a-InGaZnO4 at a low density of 5.53 g/cm³, In atom (bonded to 5 O; 3.86 Å from the defect) at interstitial H (charge -1; as a hydroxyl; nearest metals Ga at 2.4 Å, Zn at 2.5 Å, In at 3.1 Å, Ga at 3.4 Å and Zn at 3.6 Å) by HSE06 on r2SCAN geometries (remark: such values missed their lab check, which had only other elements; a learned potential made the glass; metals trap two of the electrons, and in HSE06 such forms are almost never as stable as charge +1; includes a lasting rearrangement of the glass) => C_Q(¹¹⁵In) -262 MHz